{"formula": "YBiO4", "sg": "P2/c, no. 13", "case": "interstitial O (O_{i}), in equilibrium with the host's decomposition products", "xc": "r2SCAN with HSE06 band edges", "remark": "further charges may be stable", "energy of formation for net charge +2 with the electron chemical potential at the VBM [eV]": -0.73}
{"formula": "Ba4PtTi2O10", "sg": "Cmce, no. 64", "case": "La at the Ba position (La_{Ba}), 8f (0, 0.03, 0.36), growth conditions giving the lowest defect formation energy", "xc": "r2SCAN with HSE06 band edges", "energy of formation for net charge +1 with the electron chemical potential at the VBM [eV]": -1.06, "energy of formation for net charge 0 with the electron chemical potential at the VBM [eV]": 1.73, "energy of formation for net charge -1 with the electron chemical potential at the VBM [eV]": 4.23}